First-principles data

crystal	space group	case	method	remark	result
Cu	Fm-3m, No. 225	sheared along [11-2] on (111), cell otherwise free to relax	r2SCAN meta-GGA	not checked against measurements	engineering shear strain at peak shear stress 12.2 %
SiH3(NMe2) adsorbed on bare monoclinic ZrO2(-111)	-	associative (non-dissociative) adsorption at 0.75 nm⁻²	RPA@PBEsol//r²SCAN+rVV10	not checked against measurements	adsorption energy E_ads (negative = exothermic) -1.42 eV
low-cristobalite SiO2(101) (single-silanol coverage: 4.9 nm⁻²)	-	band of the symmetric C-H stretch of CH3 bonded to N (4 modes per cell) at the reacting site after the step O-H* + SiMe2(NMe2)2 → O-SiMe(NMe2)2* + CH4, cell area 1.6 nm²	rev-vdW-DF2	not checked against measurements; the product may have lower forms	integrated IR absorption intensity per cell, polarised along the surface normal 98 km/mol
hydrogen-terminated Si-face 4H-SiC(0001) surface (one H on each surface Si)	-	band of the Si-H stretch of SiH bonded to three C (5 modes per cell) at the reacting site before the step Si-H* + MoO2Cl2 → Si-MoO2Cl* + HCl, cell area 1.0 nm²	DFT (PBEsol)	not checked against measurements	integrated IR absorption intensity per cell, polarised along the surface normal 62 km/mol
gas-phase reaction ZrI4 + H2O → ZrI3(OH) + HI	-	-	ωB97M(2)//PBE0-D3(BJ)	not checked against measurements	reaction enthalpy at 298 K 8.0 kJ mol⁻¹
gas-phase reaction B(NEt2)3 → BH(NEt2)2 + EtN=CHMe	-	-	r²SCAN-D4//PBE0-D3(BJ)	not checked against measurements	reaction enthalpy at 298 K 132.9 kJ mol⁻¹
monoclinic (P21/c) Hf0.5Zr0.5O2 with Sr on 3.12% of the cation sites and compensating vacancies on 1.56% of the O sites	-	clamped to the polar phase's (111) plane at +2% biaxial strain, in its own lowest orientation, one quasi-random Zr16Hf15SrO63 cell	r²SCAN+rVV10	not checked against measurements	shortest pseudocubic lattice parameter 4.966 angstrom; intermediate edge length of the pseudocubic cell 5.133 angstrom; longest cell edge in the pseudocubic setting 5.329 angstrom
Si2N2O	Cmc21, No. 36	Sn at an interstitial site, at the global minimum of its migration energy profile	r2SCAN meta-GGA	not checked against measurements	trace of the relaxation volume tensor for q = +2, EF at the VBM 6.7 Å³; Ω_rel for q = +2 with EF at the conduction-band minimum 28.0 Å³
β-Si3N4	P63/m	Mn on Si's site, charge +1, spin 1, about Cs symmetry, nucleus: Si with 4 N at 1.72 to 1.77 Å, 3.11 Å from the atom with the most spin, mean of 2 alike	DD-PBE0 on HSE06 geometries	-	spin-up minus spin-down electron count in the atom's Voronoi cell 0.007 electrons
splitting of adsorbed SiH3N(C(CH3)(NCH3))(CH3) into surface-bound SiH3 and N,N'-dimethylacetamidinate fragments on the (111) face of rhodium	-	Me-amd: N,N'-dimethylacetamidinate	optB88-vdW//rev-vdW-DF2	the same calculation in rev-vdW-DF2 missed its lab check; it probably has a faster way to split; only an estimate, as no saddle converged; a reactant or product has no intact minimum	transition-state level on the energy profile, with the gas-phase reactant as zero -0.65 eV
V_O–2H complex near the interface of a-HfO2 on a-InGaZnO4	-	0.0 angstroms inside the HfO2 (amorphous) from interface 1	r2SCAN meta-GGA	one site in one model; the passivant doesn't stay bonded at the defect; its depth differs with its charge; this method missed its lab check	relaxed O-H bond length, charge +4 0.982 angstrom; ωe of the O-H stretch, charge state +4 3382 cm^-1; anharmonic O-H stretch LVM frequency, charge state +4 3090 cm^-1; harmonic ω(O-D) at charge state +4 2462 cm^-1; anharmonic O–D stretching-mode wavenumber (q = +4) 2309 cm^-1
amorphous InGaZnO4 of low density (4.75 g/cm³)	-	O atom (bonded to 2 In and 1 Zn; 3.40 Å from the defect) at interstitial H (charge -1; as H on metal; nearest metals Zn at 1.7 Å, In at 1.8 Å, Zn at 2.9 Å, In at 3.2 Å and Ga at 3.3 Å)	HSE06 on r²SCAN geometries	such values missed their lab check; a learned potential made the glass; usually not the lowest form at this charge	¹⁷O quadrupole coupling C_Q (eQV_zz/h) 5.43 MHz